First-principles data

With r2SCAN, we obtain for an O atom (bonded to 2 Ga and 1 Zn; 2.70 Å from the defect) at an O vacancy holding two H (charge +2; as one H on metal and a hydroxyl; the missing O was bonded to 1 In and 2 Ga; nearest metals Ga at 2.0 Å, In at 2.0 Å, Ga at 2.5 Å, Zn at 3.5 Å and Ga at 3.5 Å) in a-In–Ga–Zn–O with cation ratio In:Ga:Zn = 2:3:1 (remark: such values missed their lab check; a learned potential made the glass) an electric quadrupole coupling constant C_Q of the O-17 nucleus of 4.81 MHz and an asymmetry parameter of the nuclear quadrupole interaction of 0.48.
With B2GP-PLYP-D3(BJ)//ωB97X-D3(BJ), we obtain for the gas-phase dissociative electron attachment e⁻ + Mo(NtBu)H → Mo(NtBu)⁻ + H (remark: not checked against measurements; spin-contaminated) a thermochemical onset at 0 K of 2.29 eV.